DFT results

With RPA@r²SCAN, we obtain for Li2TiF6 [No. 162] a formation energy from the elements of -3.4 eV/atom.
With HSE06, we obtain for Y2ZnAl [No. 123] a formation energy from the elements of -0.5 eV/atom.